We ran r²SCAN on Fe$_{3}$Si$_{2}$ in R$\bar{3}$m, No. 166 and found that its volumetric mass density is 5.85 g/cm³, its energy above the convex hull of competing phases is 68 meV per atom, its E$_{coh}$ is 4.85 eV atom⁻¹ and its total DOS at the Fermi energy is 0.35 per eV per atom. We ran r²SCAN on MgZr$_{63}$ in Im$\bar{3}$m, No. 229 and found that its volumetric mass density is 6.48 g/cm³, its energy above the convex hull of competing phases is 119 meV per atom, its E$_{coh}$ is 5.51 eV atom⁻¹ and its total DOS at the Fermi energy is 1.49 per eV per atom. We ran r2SCAN+rVV10 on NaCo2In9 in P6/mmm, no. 191 and found that its volumetric mass density is 7.18 g/cm³, its energy above the convex hull of competing phases is 12 meV per atom, its E$_{coh}$ is 2.97 eV atom⁻¹ and its total DOS at the Fermi energy is 0.20 per eV per atom. We ran r²SCAN on Fe$_{5}$Ir in Cmmm, No. 65 and found that its volumetric mass density is 10.55 g/cm³, its energy above the convex hull of competing phases is 2 meV per atom, its E$_{coh}$ is 5.19 eV atom⁻¹ and its total DOS at the Fermi energy is 0.47 per eV per atom. When Cs2UF7 in P21/c, no. 14 is calculated with r2SCAN+rVV10, the volumetric mass density is 5.23 g/cm³, the energy above the convex hull of competing phases is 82 meV per atom and the E$_{coh}$ is 4.93 eV atom⁻¹. When Ho$_{3}$SnSe$_{2}$ in Immm, No. 71 is calculated with r2SCAN+rVV10, the volumetric mass density is 8.50 g/cm³, the energy above the convex hull of competing phases is 8 meV per atom and the total DOS at the Fermi energy is 0.28 per eV per atom. We ran HSE06+D3 on DyAsTe in Pnma, No. 62 and found that its volumetric mass density is 8.60 g/cm³ and its energy above the convex hull of competing phases is -124 meV per atom. When Y$_{4}$Al$_{2}$O$_{9}$ in P2$_{1}$/c, No. 14 is calculated with r2SCAN+rVV10, the volumetric mass density is 4.55 g/cm³, the energy above the convex hull of competing phases is 39 meV per atom and the E$_{coh}$ is 7.11 eV atom⁻¹. Experiment gives it a density of 4.497 g/cm³ (ceramic, 99.5% dense, spark plasma sintered at 1800 C, Archimedes).